First-principles data

According to binary-encounter-Bethe (BEB) theory on Hartree-Fock orbitals with an ωB97M-V threshold, gaseous CuCp(OH) (name: (cyclopentadienyl)(hydroxo)copper) (remark: not checked against measurements; Hartree-Fock's electronic state may differ from DFT's) has a total electron ionization cross section at 10 eV of 0.386 Å², a total electron ionization cross section at 12 eV of 1.05 Å², a total electron ionization cross section at 15 eV of 2.23 Å², a total electron ionization cross section at 20 eV of 4.92 Å², a total electron ionization cross section at 30 eV of 9.14 Å² and a total electron ionization cross section at 50 eV of 13.1 Å². According to binary-encounter-Bethe (BEB) theory on Hartree-Fock orbitals with an ωB97M-V threshold, gaseous AgCl(PH3) (name: chloro(phosphine)silver) (remark: not checked against measurements; Hartree-Fock's electronic state may differ from DFT's) has a total electron ionization cross section at 10 eV of 0.196 Å², a total electron ionization cross section at 12 eV of 1.11 Å², a total electron ionization cross section at 15 eV of 2.66 Å², a total electron ionization cross section at 20 eV of 5.51 Å², a total electron ionization cross section at 30 eV of 9.37 Å² and a total electron ionization cross section at 50 eV of 12.4 Å². According to binary-encounter-Bethe (BEB) theory on Hartree-Fock orbitals with an ωB97M-V threshold, gaseous SeHF (name: fluorohydridoselenium) (remark: not checked against measurements) has a total electron ionization cross section at 10 eV of 0.0144 Å², a total electron ionization cross section at 12 eV of 0.354 Å², a total electron ionization cross section at 15 eV of 0.898 Å², a total electron ionization cross section at 20 eV of 1.88 Å², a total electron ionization cross section at 30 eV of 3.43 Å² and a total electron ionization cross section at 50 eV of 4.73 Å². According to binary-encounter-Bethe (BEB) theory on Hartree-Fock orbitals with an ωB97M-V threshold, gaseous Ta(NtBu)Cl3 (name: (tert-butylimido)trichlorotantalum) (remark: not checked against measurements; Hartree-Fock's electronic state may differ from DFT's) has a total electron ionization cross section at 10 eV of 0.0962 Å², a total electron ionization cross section at 12 eV of 0.624 Å², a total electron ionization cross section at 15 eV of 2.42 Å², a total electron ionization cross section at 20 eV of 8.26 Å², a total electron ionization cross section at 30 eV of 16.4 Å² and a total electron ionization cross section at 50 eV of 23.3 Å². At the binary-encounter-Bethe (BEB) theory on Hartree-Fock orbitals with an ωB97M-V threshold level, gaseous P(tBu)Cl2 (name: (tert-butyl)dichlorophosphine) (remark: not checked against measurements) shows a total electron ionization cross section at 10 eV of 0.142 Å², a total electron ionization cross section at 12 eV of 0.533 Å², a total electron ionization cross section at 15 eV of 2.17 Å², a total electron ionization cross section at 20 eV of 6.59 Å², a total electron ionization cross section at 30 eV of 13.1 Å² and a total electron ionization cross section at 50 eV of 18.4 Å². According to binary-encounter-Bethe (BEB) theory on Hartree-Fock orbitals with an ωB97M-V threshold, gaseous ZnS (name: zinc monosulfide) (remark: not checked against measurements) has a total electron ionization cross section at 10 eV of 0.739 Å², a total electron ionization cross section at 12 eV of 1.98 Å², a total electron ionization cross section at 15 eV of 3.62 Å², a total electron ionization cross section at 20 eV of 5.43 Å², a total electron ionization cross section at 30 eV of 7.27 Å² and a total electron ionization cross section at 50 eV of 8.21 Å². At the binary-encounter-Bethe (BEB) theory on Hartree-Fock orbitals with an ωB97M-V threshold level, gaseous SnCl2(OMe2) (name: dichloro(dimethyl ether)tin) (remark: not checked against measurements) shows a total electron ionization cross section at 10 eV of 0.165 Å², a total electron ionization cross section at 12 eV of 0.710 Å², a total electron ionization cross section at 15 eV of 2.77 Å², a total electron ionization cross section at 20 eV of 6.61 Å², a total electron ionization cross section at 30 eV of 12.0 Å² and a total electron ionization cross section at 50 eV of 16.3 Å². According to binary-encounter-Bethe (BEB) theory on Hartree-Fock orbitals with an ωB97M-V threshold, gaseous MoClI (name: chloroiodomolybdenum) (remark: not checked against measurements; Hartree-Fock's electronic state may differ from DFT's) has a total electron ionization cross section at 10 eV of 0.175 Å², a total electron ionization cross section at 12 eV of 1.10 Å², a total electron ionization cross section at 15 eV of 3.36 Å², a total electron ionization cross section at 20 eV of 6.73 Å², a total electron ionization cross section at 30 eV of 10.5 Å² and a total electron ionization cross section at 50 eV of 12.9 Å². At the binary-encounter-Bethe (BEB) theory on Hartree-Fock orbitals with an ωB97M-V threshold level, gaseous RuF(CO)2 (name: dicarbonylfluororuthenium) (remark: not checked against measurements; Hartree-Fock's electronic state may differ from DFT's) shows a total electron ionization cross section at 10 eV of 0.00982 Å², a total electron ionization cross section at 12 eV of 0.161 Å², a total electron ionization cross section at 15 eV of 0.780 Å², a total electron ionization cross section at 20 eV of 2.30 Å², a total electron ionization cross section at 30 eV of 5.55 Å² and a total electron ionization cross section at 50 eV of 8.78 Å². At the binary-encounter-Bethe (BEB) theory on Hartree-Fock orbitals with an ωB97M-V threshold level, gaseous Ga(OH)2 (name: dihydroxogallium) (remark: not checked against measurements) shows a total electron ionization cross section at 10 eV of 0.101 Å², a total electron ionization cross section at 12 eV of 0.273 Å², a total electron ionization cross section at 15 eV of 0.722 Å², a total electron ionization cross section at 20 eV of 1.93 Å², a total electron ionization cross section at 30 eV of 3.79 Å² and a total electron ionization cross section at 50 eV of 5.59 Å². According to binary-encounter-Bethe (BEB) theory on Hartree-Fock orbitals with an ωB97M-V threshold, gaseous InH3(NCMe) (name: (acetonitrile)trihydridoindium) (remark: not checked against measurements) has a total electron ionization cross section at 10 eV of 0.228 Å², a total electron ionization cross section at 12 eV of 1.07 Å², a total electron ionization cross section at 15 eV of 2.36 Å², a total electron ionization cross section at 20 eV of 4.63 Å², a total electron ionization cross section at 30 eV of 7.98 Å² and a total electron ionization cross section at 50 eV of 10.8 Å². At the binary-encounter-Bethe (BEB) theory on Hartree-Fock orbitals with an ωB97M-V threshold level, gaseous FeO (name: iron monoxide) (remark: not checked against measurements; its ionization threshold is unsure; Hartree-Fock's electronic state may differ from DFT's) shows a total electron ionization cross section at 10 eV of 0.191 Å², a total electron ionization cross section at 12 eV of 0.467 Å², a total electron ionization cross section at 15 eV of 1.01 Å², a total electron ionization cross section at 20 eV of 1.91 Å², a total electron ionization cross section at 30 eV of 3.16 Å² and a total electron ionization cross section at 50 eV of 4.23 Å². At the binary-encounter-Bethe (BEB) theory on Hartree-Fock orbitals with an ωB97M-V threshold level, gaseous AlH3(NEtMe2) (name: (ethyldimethylamine)trihydridoaluminium (DMEAA)) (remark: not checked against measurements) shows a total electron ionization cross section at 10 eV of 0.145 Å², a total electron ionization cross section at 12 eV of 1.05 Å², a total electron ionization cross section at 15 eV of 2.67 Å², a total electron ionization cross section at 20 eV of 6.40 Å², a total electron ionization cross section at 30 eV of 11.9 Å² and a total electron ionization cross section at 50 eV of 16.2 Å². According to binary-encounter-Bethe (BEB) theory on Hartree-Fock orbitals with an ωB97M-V threshold, gaseous TaOI2 (name: diiodooxotantalum) (remark: not checked against measurements; Hartree-Fock's electronic state may differ from DFT's) has a total electron ionization cross section at 10 eV of 0.135 Å², a total electron ionization cross section at 12 eV of 0.921 Å², a total electron ionization cross section at 15 eV of 3.51 Å², a total electron ionization cross section at 20 eV of 7.46 Å², a total electron ionization cross section at 30 eV of 11.9 Å² and a total electron ionization cross section at 50 eV of 14.7 Å². According to binary-encounter-Bethe (BEB) theory on Hartree-Fock orbitals with an ωB97M-V threshold, gaseous Ru(CO)3(PF3) (name: tricarbonyl(trifluorophosphine)ruthenium) (remark: not checked against measurements; Hartree-Fock's electronic state may differ from DFT's) has a total electron ionization cross section at 10 eV of 0.267 Å², a total electron ionization cross section at 12 eV of 0.835 Å², a total electron ionization cross section at 15 eV of 1.88 Å², a total electron ionization cross section at 20 eV of 3.97 Å², a total electron ionization cross section at 30 eV of 9.20 Å² and a total electron ionization cross section at 50 eV of 14.6 Å². At the binary-encounter-Bethe (BEB) theory on Hartree-Fock orbitals with an ωB97M-V threshold level, gaseous InMe3(NH3) (name: amminetrimethylindium) (remark: not checked against measurements) shows a total electron ionization cross section at 10 eV of 0.608 Å², a total electron ionization cross section at 12 eV of 1.41 Å², a total electron ionization cross section at 15 eV of 3.08 Å², a total electron ionization cross section at 20 eV of 6.76 Å², a total electron ionization cross section at 30 eV of 11.9 Å² and a total electron ionization cross section at 50 eV of 16.2 Å². At the binary-encounter-Bethe (BEB) theory on Hartree-Fock orbitals with an ωB97M-V threshold level, gaseous Se(iPr)Cl (name: chloro(isopropyl)selenium) (remark: not checked against measurements) shows a total electron ionization cross section at 10 eV of 0.350 Å², a total electron ionization cross section at 12 eV of 0.927 Å², a total electron ionization cross section at 15 eV of 2.41 Å², a total electron ionization cross section at 20 eV of 5.86 Å², a total electron ionization cross section at 30 eV of 10.7 Å² and a total electron ionization cross section at 50 eV of 14.5 Å². According to binary-encounter-Bethe (BEB) theory on Hartree-Fock orbitals with an ωB97M-V threshold, gaseous SeI (name: selenium monoiodide) (remark: not checked against measurements) has a total electron ionization cross section at 10 eV of 0.232 Å², a total electron ionization cross section at 12 eV of 1.01 Å², a total electron ionization cross section at 15 eV of 2.85 Å², a total electron ionization cross section at 20 eV of 5.29 Å², a total electron ionization cross section at 30 eV of 7.91 Å² and a total electron ionization cross section at 50 eV of 9.36 Å². According to binary-encounter-Bethe (BEB) theory on Hartree-Fock orbitals with an ωB97M-V threshold, gaseous SiFBrI (name: bromofluoroiodosilyl radical) (remark: not checked against measurements) has a total electron ionization cross section at 10 eV of 0.162 Å², a total electron ionization cross section at 12 eV of 0.780 Å², a total electron ionization cross section at 15 eV of 2.72 Å², a total electron ionization cross section at 20 eV of 5.67 Å², a total electron ionization cross section at 30 eV of 9.38 Å² and a total electron ionization cross section at 50 eV of 11.9 Å². According to binary-encounter-Bethe (BEB) theory on Hartree-Fock orbitals with an ωB97M-V threshold, gaseous ZrCl3(acac) (name: (acetylacetonato)trichlorozirconium) (remark: not checked against measurements; Hartree-Fock's electronic state may differ from DFT's) has a total electron ionization cross section at 10 eV of 0.0357 Å², a total electron ionization cross section at 12 eV of 0.372 Å², a total electron ionization cross section at 15 eV of 2.68 Å², a total electron ionization cross section at 20 eV of 8.08 Å², a total electron ionization cross section at 30 eV of 16.2 Å² and a total electron ionization cross section at 50 eV of 23.5 Å². At the binary-encounter-Bethe (BEB) theory on Hartree-Fock orbitals with an ωB97M-V threshold level, gaseous MoO2Cl (name: chlorodioxomolybdenum) (remark: not checked against measurements; Hartree-Fock's electronic state may differ from DFT's) shows a total electron ionization cross section at 10 eV of 0.0146 Å², a total electron ionization cross section at 12 eV of 0.131 Å², a total electron ionization cross section at 15 eV of 0.715 Å², a total electron ionization cross section at 20 eV of 2.61 Å², a total electron ionization cross section at 30 eV of 5.53 Å² and a total electron ionization cross section at 50 eV of 8.16 Å². At the binary-encounter-Bethe (BEB) theory on Hartree-Fock orbitals with an ωB97M-V threshold level, gaseous CHFClI (name: chlorofluoroiodomethane) (remark: not checked against measurements) shows a total electron ionization cross section at 10 eV of 0.0139 Å², a total electron ionization cross section at 12 eV of 0.644 Å², a total electron ionization cross section at 15 eV of 2.07 Å², a total electron ionization cross section at 20 eV of 4.41 Å², a total electron ionization cross section at 30 eV of 7.63 Å² and a total electron ionization cross section at 50 eV of 10.2 Å². At the binary-encounter-Bethe (BEB) theory on Hartree-Fock orbitals with an ωB97M-V threshold level, gaseous Hf(OMe)4(PH3) (name: tetramethoxo(phosphine)hafnium) (remark: not checked against measurements; Hartree-Fock's electronic state may differ from DFT's) shows a total electron ionization cross section at 10 eV of 0.0980 Å², a total electron ionization cross section at 12 eV of 0.592 Å², a total electron ionization cross section at 15 eV of 2.68 Å², a total electron ionization cross section at 20 eV of 7.82 Å², a total electron ionization cross section at 30 eV of 16.0 Å² and a total electron ionization cross section at 50 eV of 23.3 Å². At the binary-encounter-Bethe (BEB) theory on Hartree-Fock orbitals with an ωB97M-V threshold level, gaseous TiF4(PMe3) (name: tetrafluoro(trimethylphosphine)titanium) (remark: not checked against measurements; Hartree-Fock's electronic state may differ from DFT's) shows a total electron ionization cross section at 10 eV of 0.0369 Å², a total electron ionization cross section at 12 eV of 0.329 Å², a total electron ionization cross section at 15 eV of 0.903 Å², a total electron ionization cross section at 20 eV of 3.55 Å², a total electron ionization cross section at 30 eV of 9.26 Å² and a total electron ionization cross section at 50 eV of 14.8 Å².